First-principles data

* Co3Pd5 in P4/mmm: r2SCAN meta-GGA volume 14 Å³/atom
* intermetallic Y₂IrPdIn₄ in Amm2: r2SCAN meta-GGA volume 22 Å³/atom
* Rb₃Pr₂PmO₆ (rubidium praseodymium promethium oxide) in C2/m: r2SCAN meta-GGA volume 19 Å³/atom
* intermetallic Sr₈Pd₂Au in C2/m: r2SCAN meta-GGA volume 42 Å³/atom
* BiIn2GaSe6 in C2/c: r²SCAN+rVV10 volume 29 Å³/atom
* intermetallic Sc₃ZrMn₈ in P1: r2SCAN meta-GGA volume 17 Å³/atom
* TiTa5Mo4 in P4/mmm: r2SCAN meta-GGA volume 17 Å³/atom
* C₈H₁₆I₄O₄U in P2₁/c: r²SCAN+rVV10 volume 14 Å³/atom
* intermetallic Ca₂Au₃In in Imm2: r2SCAN meta-GGA volume 25 Å³/atom
* intermetallic Y₃Zn₃Al in C2/m: r2SCAN meta-GGA volume 22 Å³/atom
* LaNiB₄ (lanthanum nickel boride) in I4/mmm: r2SCAN meta-GGA volume 11 Å³/atom
* K₂NiI₄ (potassium nickel iodide) in P1̄: r²SCAN+U+rVV10 volume 39 Å³/atom
* PbGaCl3 in C2/m: r²SCAN+rVV10 volume 29 Å³/atom
* intermetallic TiNb₂Au in P4mm: r2SCAN meta-GGA volume 17 Å³/atom
* HfZrCSe in P-3m1: r2SCAN meta-GGA volume 16 Å³/atom
* KNpF6 in P-31c: r²SCAN+U volume 20 Å³/atom